First-principles data

hydroxylated monoclinic ZrO2(-111) surface (4.5 bridging OH/nm²), surface Zr atom (bonded to 7 O, and to F of the adsorbate; 0.9 Å below the adsorbate-free surface's top heavy atom) beside reacted XeF2 (split into Xe (with no bond to the surface) and 2 × F (on Zr)), coverage 0.75 per nm²
functional: HSE06 ΔSCF on r2SCAN+rVV10 geometries
remark: its lab check passed, but had no case like this; its calibration, in a metal, may not carry over; other products may be lower; less sure for a transition metal in a compound
Zr 3d5/2 binding energy (referenced to the vacuum level of the adsorbate-free surface, calibrated to one measured line): 186.48 eV